| formula | space group | system | theory | remark | result |
|---|---|---|---|---|---|
| HfO2 | Pca21 | vacancy of O, in its lowest form at each charge | r2SCAN | its two charges lie on unlike sites or axes; not checked against measurements | transition level ε(+/0) measured from the VBM 3.10 eV; pressure derivative of the (+1/0) level position above the valence-band maximum -7 meV/GPa; pressure derivative of the (+1/0) level depth below the conduction-band minimum 18 meV/GPa |
| Ir(CH₂CHCH₂)(CO)₂/IrSi(011), Si-terminated, axes b < a < c | - | - | optB88-vdW//rev-vdW-DF2 | the same calculation in rev-vdW-DF2 missed its lab check | formation energy taking Ir(s), CH₄(g), H₂O(g) and H₂(g) as the reference states 4.73 eV |
| a shorted capacitor of polar (Pca21) HfO2 (111) between W-ended WN(0001) electrodes | - | 6 cation planes thick, NiAs-type WN strained to fit the film, abrupt single-domain model, polarization counted from cubic fluorite, at the interface that the polarization points toward | r²SCAN+rVV10 | not checked against measurements; the electrode is strained by up to 5.0% | vertical distance between the outermost film cations and the electrode's surface plane 2.78 Å; electrode rumpling (first atomic layer) 0.17 Å; electrode Bader charge (half nearest the interface) 0.03 e/nm²; mean O Bader charge (outermost O sites of the film) -1.29 e; furthest extent of the film's oxygen beyond its last cation layer towards the electrode 1.16 Å |
| amorphous 5:1:3 indium-gallium-zinc oxide | - | Zn atom (neighbours O at 2.06, 2.07, 2.10 and 2.22 Å; H at 1.72 Å; nearest metal Zn at 3.02 Å; 1.72 Å from the defect) at interstitial H (charge -1; as H on metal; nearest metals Zn at 1.7 Å, In at 2.0 Å, In at 3.0 Å, Zn at 3.1 Å and In at 3.5 Å) | r²SCAN ΔSCF | not checked against measurements; a learned potential made the glass; usually not the lowest form at this charge; without the cell's charged background, about 0.2 eV higher per unit of positive charge | Zn 2p core-level shift (CLS) from the mean Zn binding energy in the pristine film -0.30 eV |
| gas-phase dissociative electron attachment e⁻ + MoOCl(OtBu) → MoOCl + OtBu⁻ | - | - | B2GP-PLYP-D3(BJ)//ωB97X-D3(BJ) | not checked against measurements | minimum energy thermochemically required for the reaction at 0 K 2.60 eV |
| gaseous triisopropoxooxovanadium (VO(OiPr)3) | - | O atom (bonded to C and V; one of 3 alike), isolated gas-phase molecule | r²SCAN+rVV10 | - | r(O-C) 1.43 Å; r(O-V) 1.77 Å |
| α-Al2O3 | R-3c | Mg on Al's site next to interstitial H, charge -1, spin 1/2, about C3 symmetry, nucleus: O with 4 Al at 1.88 to 1.99 Å and 1 H at 2.03 Å, 2.03 Å from the atom with the most spin, mean of 3 alike | DD-PBE0 on HSE06 geometries | this charge is never the stable one | isotropic hyperfine interaction with the oxygen-17 nucleus -41.8 MHz; ¹⁷O dipolar hyperfine coupling T (A∥ = a_iso + 2T) -9.93 MHz; ¹⁷O C_Q 2.30 MHz; integrated spin magnetization in the atom's Voronoi volume 0.053 electrons |
| diffusion of the Al self-interstitial along the coincidence interface of RuAl(110) with Ta-terminated WC-type TaN(0001) | - | domain-matched at 6:10 surface unit cells, 24.7° twist, TaN carrying strains of 1.6% and -0.5% | PBEsol | the same calculation in r2SCAN missed its lab check; an idealized interface; the defect's lowest form includes an antisite, and might come apart; a path might leave an antisite behind | minimum migration barrier over directions, relative to the bulk value 0.94 eV; migration barrier in the easiest direction minus the bulk's, plus the segregation energy -0.76 eV |
| a free-standing (011) film of 8 cation layers cut from monoclinic (P21/c) Hf0.5Zr0.5O2 | - | Hf and Zr in alternate planes, with 3 H2O taken up on each face per 38 Å² cell | one-shot HSE06 on r²SCAN+rVV10 orbitals and geometries | not checked against measurements | ΔE vs. bulk m-phase (P21/c) and free H₂O at 0 K -40.1 meV per cation |
| Y–Ge co-doped polar o-phase ZrO₂ (Pca2_1) with Y on 12.5% and Ge on 6.25% of cation sites, compensated by vacancies on 3.12% of O sites | - | σ = 0, single SQS configuration, Zr₂₆Y₄Ge₂O₆₂ | LDA | the polar phase is strongly distorted | mean static dielectric constant at fixed strain 32.6; clamped static relative permittivity along a (long axis) 21.5; strain-clamped static dielectric constant ε_bb 27.3; static dielectric constant along the polar c axis at fixed strain 49.1 |
| the gas-phase protolysis Al(CH3)3 + CH3CH(CH3)OH → Al(CH3CH(CH3)O)(CH3)2 + CH4 | - | - | transition-state theory with Eckart tunneling on CCSD(T)//ωB97X-D3(BJ) | the same calculation in ωB97M-V missed its lab check on rates; overstated, as the saddle lies below the reactants | log10 rate constant (cm3 molecule-1 s-1, 100 °C, high-P limit) -12.6; log10 rate constant (cm3 molecule-1 s-1, 200 °C, high-P limit) -13.1; log10 rate constant (cm3 molecule-1 s-1, 300 °C, high-P limit) -13.4; log10 rate constant (cm3 molecule-1 s-1, 400 °C, high-P limit) -13.6 |
| amorphous InGaZnO4 (cooled at 3 K/ps) | - | O atom (bonded to 1 In, 1 Ga and 2 Zn; 3.04 Å from the defect) at an O vacancy (charge +2; the missing O was bonded to 2 In, 1 Ga and 1 Zn; nearest metals In at 2.4 Å, In at 2.5 Å, Zn at 2.5 Å, Ga at 2.9 Å and Ga at 3.4 Å) | r2SCAN | such values missed their lab check; a learned potential made the glass | C_Q(¹⁷O) 4.06 MHz; η (EFG) 0.33 |
| GaMe2(OiPr) adsorbed on bare Cu(111) | - | molecularly adsorbed at 0.67 per nm² | r²SCAN+rVV10 | this method missed its lab check; counts from the monomer, though the vapour can be largely dimers | energy of adsorption, negative when adsorption is favorable -1.66 eV |
| Ti:HfO₂ in the non-polar Pbcn phase, 6.25% Ti on cation sites | - | σ = 0, single SQS configuration, Hf₃₀Ti₂O₆₄ | r2SCAN | not checked against measurements | total energy difference with respect to the polar Pca2_1 polymorph 1.2 meV per formula unit |
| dried amorphous SiO2, with strained, exposed Si and 1.4 free OH per nm² | - | C atom (in C2F3O2; bonded to 2 O and C) of reacted CF3COOH (split into C2F3O2 (on Si) and H (on O)), coverage 0.69 per nm² | r²SCAN ΔSCF on r²SCAN+rVV10 geometries | its lab check passed, but had no case like this; one small patch, and a learned potential made the glass; the surface is metastable, as it has a lower form; other products may be lower; less sure, as electrons probably drifted into a level that the hole pulls down | carbon 1s ionisation energy referred to the adsorbate-free surface's vacuum level after calibration against a single measured line 295.73 eV |
| gas-phase reaction IrF5 + H2 → IrHF4 + HF | - | - | r²SCAN-D4//PBE0-D3(BJ) | not checked against measurements; spin-orbit coupling is treated only roughly; a ground state's spin is unsure | ΔH_298K for the reaction -141.5 kJ/mol |
| NH₂/NH-terminated β-Si₃N₄(0001) (6.0 NH₂ nm⁻², 6.0 NH nm⁻²) | - | reaction N-MoF5* + N2H4 → N-MoF4(NHNH2)* + HF (co-reactant's ligand exchange; following N-H* + MoF6 → N-MoF5* + HF; the grafted Mo is bonded to one N of the surface; one surface proton has also moved), 1.50 nm² supercell | HSE06-D3(BJ)//r²SCAN+rVV10 | r2SCAN+rVV10 missed its lab check on barriers; a higher saddle may lie on the way; the saddle covers only a later part of the step | activation energy from the adsorbed state 0.48 eV; transition-state energy relative to the separated reactants -0.09 eV; reverse barrier from the adsorbed products 0.53 eV; overall activation energy, largest rise from any state to a later one, with desorption included 0.67 eV |
| free pair of neutral hydrogen and arsenic atoms | - | lowest-energy electronic solution found, head-on encounter, energy as E_CM | scalar-relativistic Hartree-Fock | not checked against measurements | internuclear separation at closest approach for E = 1000 eV 0.1668 Å; internuclear separation at closest approach for E = 3000 eV 0.0858 Å |
| pristine (001) facet of C54-type TiSi₂ | - | surface Ti atom (bonded to 7 Si, and to O and N of the adsorbate; 0.1 Å above the adsorbate-free surface's top heavy atom) beside intact adsorbed N2O, at a coverage of 0.64/nm² | PBEsol ΔSCF on r²SCAN+rVV10 geometries | its lab check passed, but had no case like this; the thin slab distorts; the surface is metastable, as it has a lower form; its calibration, in a metal, may not carry over; at best metastable, as a reacted form is lower | E_B(Ti 2p3/2) (E_F = 0, calibrated to one experimental line) 454.08 eV |
| the aqueous equilibrium [WO(O2)2(OH)(H2O)]⁻ ⇌ [WO(O2)2(OH)2]²⁻ + H⁺ | - | ligand, in any protonation state: peroxide | LC-ωPBE-D3(BJ)/SMD//B3LYP-D4 with no outer waters and a literature proton hydration energy | the same calculation in ωB97M-V/SMD missed its lab check; the method's mean absolute error on like measurements is 4.1 log units | pKa (25 °C) 14.7 |
| free-standing (001) slab of polar orthorhombic (Pca21) ZrO₂ with 2 cation layers | - | polar axis ∥ c, 1 × (F⁻ added at the P+ face, O → F at the P− face)/27 Å², faces defined by as-cut P | PBEsol on r²SCAN+rVV10 geometries | not checked against measurements; the film left that phase as it relaxed, and what it became depends on the search | surface excess energy per unit area, averaged over the top and bottom surfaces and referenced to the crystal and free HF and H₂O at 0 K 0.732 J m-2; total energy referenced to the monoclinic (P21/c) bulk crystal and isolated HF and H₂O at T = 0 K 662.5 meV per cation; E_vac at the face with positive polarisation charge referenced to E_vac at the face with negative polarisation charge 0.81 eV |
| amorphous 10:1:1 indium-gallium-zinc oxide | - | O atom (bonded to 2 In and 1 Ga; 3.08 Å from the defect) at an O vacancy holding one H (charge -1; as H on metal; the missing O was bonded to 3 In; nearest metals Ga at 1.6 Å, In at 2.1 Å, In at 2.1 Å, In at 2.2 Å and In at 3.9 Å) | HSE06 on r²SCAN geometries | such values missed their lab check; a learned potential made the glass; it may ionize in a larger cell; metals trap two of the electrons, and in HSE06 such forms are almost never as stable as charge +1 | C_Q(¹⁷O) 5.65 MHz |
| wurtzite ZnO(0001) film sandwiched between Ta-terminated TaN(111) electrodes under short-circuit conditions | - | slab spanning 8 cation planes, NaCl-structure TaN constrained to the film's in-plane lattice, one domain | PBEsol on r²SCAN+rVV10 geometries | the same calculation in r2SCAN+rVV10 missed its lab check; an interface reacted; sensitive to the k-mesh; carriers spilled into the film in r2SCAN+rVV10, so barriers and fields reflect a pinned band edge, not the interface; includes any change in the interface's bonding | change in electron barrier height on polarisation reversal (pointing away from the electrode minus towards it) 0.02 eV |
| free pair of neutral gallium and strontium atoms | - | lowest-lying state found, unrestricted orbitals | scalar-relativistic r²SCAN | - | number of excess majority-spin electrons at a distance of 0.6 Å 3; number of excess majority-spin electrons at a distance of 0.7 Å 3; number of excess majority-spin electrons at a distance of 0.8 Å 3; number of excess majority-spin electrons at a distance of 0.9 Å 1; number of excess majority-spin electrons at a distance of 1 Å 1; number of excess majority-spin electrons at a distance of 1.1 Å 1 |
| product adduct of the vapor-phase abstraction step RuOF₄ + SiH₃ → RuOF₃ + SiH₃F | - | spin-1/2 state | ωB97M-V//ωB97X-D3(BJ) | not checked against measurements | H_rel (298 K, separated reactants as zero) -409.6 kJ/mol |
| V_O with 2 added F near the a-SiO₂/a-InGaZnO₄ interface | - | a-InGaZnO₄ side of interface 1, d = 0.8 Å | r2SCAN | one site in one model; includes a wider rearrangement of the stack; the same calculation in HSE06 missed its lab check | thermodynamic charge-state transition energy (+2/0) measured from the valence band top of amorphous InGaZnO₄ 0.18 eV |
| adsorbed Ti(HBr)NBr₂ on N/Ti-terminated TiN(100) | - | - | optB88-vdW//rev-vdW-DF2 | the same calculation in rev-vdW-DF2 missed its lab check; a bond is so stretched that an adsorbate may be little more than its pieces; some starts fell apart, so it may be short-lived | formation energy taking Ti(s), HBr(g), NH₃(g) and H₂(g) as the reference states -5.62 eV |
| gaseous CH2I2 | - | name: diiodomethane | PBE0-D3(BJ)//ωB97X-D3(BJ) | not checked against measurements | IP_ad (cation rearranges during geometry optimization) 8.95 eV; vertical electron affinity 0.28 eV; adiabatic electron affinity for forming the anion as weakly bound fragments 1.17 eV |
| rock salt MgO | - | Ga at the Mg position (Ga_Mg), charge -1, atom: Mg with 6 O at 1.95 to 2.12 Å, 4.3 Å from the defect | r2SCAN | - | ground-state q_Bader(Mg) 1.66 e; change in Mg Bader charge relative to the perfect crystal -0.01 e |
| aqueous conversion of [Cu(C2H4N4)(H2O)5]²⁺ (octahedral, doublet, ligand bound by 1 ring N, protonated at ring N) to [Cu(C2H4N4)(H2O)4]²⁺ (square pyramidal, doublet, ligand bound by 1 ring N, protonated at ring N) | - | balanced by liquid water; ligand, in any protonation state: 3-amino-1,2,4-triazole | ωB97M-V/SMD//B3LYP-D4 with no outer waters | not checked against measurements | standard Gibbs energy change at 25 °C 8.9 kJ/mol |
| 4H-SiC | P6₃mc | Fe at the Si position (Fe_Si), 4H polytype, charge +1, spin 3/2, on the hexagonal site of Si, about C3v symmetry, nucleus: C with 4 Si at 1.88 to 1.90 Å, 4.77 Å from the atom with the most spin, mean of 3 alike | DD-PBE0 on HSE06 geometries | the ground state is unsure | A_iso(¹³C) 2.14 MHz; dipolar ¹³C hyperfine coupling constant T (A∥ = a_iso + 2T) -0.19 MHz; integrated spin magnetization in the atom's Voronoi volume 0.000 electrons |
| bare W(110) against amorphous Si₃N₄ having 4.3 NH₂ and 4.3 NH sites per nm² | - | initial uptake of trichloro(cyclopentadienyl)hafnium after the inhibitor acetylacetone (enol) (100 Pa; a full layer wherever it stays), 10 Pa precursor partial pressure | transition-state theory on r²SCAN+rVV10 (no better than guessing on published processes) | this method missed its lab check on sticking probabilities; first steps on ideal surfaces, not a film's selectivity; one patch of a glass that a learned potential made; the limits are for a further step that takes 1 s or no time; the slab has a lower form; this approach missed its lab check on selectivity; uptake on W(110) is rough | lower limit of log_10[R_uptake(W(110))/R_uptake(Si₃N₄)] at 150 °C -21.7; lower limit of log_10[R_uptake(W(110))/R_uptake(Si₃N₄)] at 250 °C -18.2; lower limit of log_10[R_uptake(W(110))/R_uptake(Si₃N₄)] at 350 °C -17.1; upper end of the range of log10(rate on W(110) / rate on Si₃N₄) for uptake at 150 °C -19.6; upper end of the range of log10(rate on W(110) / rate on Si₃N₄) for uptake at 250 °C -15.9; upper end of the range of log10(rate on W(110) / rate on Si₃N₄) for uptake at 350 °C -13.1 |